Crystal, Case, Theory, Remark, Result
CCHCHCHCCHCHC* → CCHCHCHC* + CHCHC* on Rh(111) precovered with 4.0 N atoms/nm², 1.01 nm² cell, rev-vdW-DF2, "the layer rearranges into a higher form than its reference, and a lower one may exist", C-C distance in the transition state (breaking bond) 2.03 Å; magnitude of the transition state's imaginary frequency (rigid slab) 403 cm-1; net Bader charge on the adsorbate in the transition state -0.76 e; zero-point correction to the forward barrier -0.09 eV
scission of surface-bound CH₂CH into surface-bound CH₂ and CH on Mo(321), -, rev-vdW-DF2, "the barrier may be too low, as DFT didn't follow the whole path", C-C distance in the transition state (breaking bond) 2.10 Å; magnitude of the transition state's imaginary frequency (rigid slab) 259 cm-1; net Bader charge on the adsorbate in the transition state -1.40 e; zero-point correction to the forward barrier -0.08 eV
the reaction cyclo[C(CHC)CCCHCH]* → CCHCHC(C)CHC* on Ir(111), -, rev-vdW-DF2, the saddle has no imaginary mode on a rigid slab; DFT didn't follow the whole path, C-C distance in the transition state (breaking bond) 1.81 Å; net Bader charge on the adsorbate in the transition state -0.78 e; zero-point correction to the forward barrier -0.07 eV
scission of surface-bound CH₃C(O)₂CHC(CH₃)O into surface-bound CH₃C(CH)O and CH₃C(O)O on Ru(0001), -, rev-vdW-DF2, -, C-C distance in the transition state (breaking bond) 1.94 Å; magnitude of the transition state's imaginary frequency (rigid slab) 452 cm-1; net Bader charge on the adsorbate in the transition state -1.20 e; zero-point correction to the forward barrier -0.01 eV
scission of surface-bound CHCHCHCC into surface-bound CHCHCH and C2 on the Ni/Si termination of NiSi(111), -, rev-vdW-DF2, -, C-C distance in the transition state (breaking bond) 2.18 Å; magnitude of the transition state's imaginary frequency (rigid slab) 289 cm-1; net Bader charge on the adsorbate in the transition state -3.99 e; zero-point correction to the forward barrier -0.07 eV